{"formula": "W(110) with half a monolayer of O adsorbed at three-fold hollows in a (2×1) pattern", "case": "surface W atom (bonded to 10 W, and to Cl and Hf of the adsorbate; 1.1 Å below the adsorbate-free surface's top heavy atom) beside the adsorbed product of the step HfCl4 → HfCl3* + Cl*, coverage 0.88 per nm²", "xc": "RPBE ΔSCF on r2SCAN+rVV10 geometries", "remark": "its lab check passed, but had no case like this; the product may have lower forms", "binding energy of the W 4f7/2 photoemission line (zero at the Fermi level, calibrated using one measured line) [eV]": 31.26, "XPS chemical shift of W 4f7/2 from the substrate component [eV]": -0.13}
{"formula": "hydroxylated (-111) face of monoclinic-phase HfO2 bearing 2.3 terminal and 2.3 bridging OH groups per square nanometer", "case": "W atom (in Cl5W; bonded to 5 Cl, and to O of the surface) of reacted WCl6 (split into Cl5W (on Hf and O) and Cl (on Hf)), coverage 0.76 per nm²", "xc": "PBEsol ΔSCF on r2SCAN+rVV10 geometries", "remark": "its lab check passed, but had no case like this; its calibration, in a metal, may not carry over; other products may be lower; less sure, as electrons probably drifted into a level that the hole pulls down; functionals disagree widely; less sure for a transition metal in a compound", "EB(W 4f7/2) (adsorbate-free surface E_vac = 0, calibrated to one experimental line) [eV]": 40.54}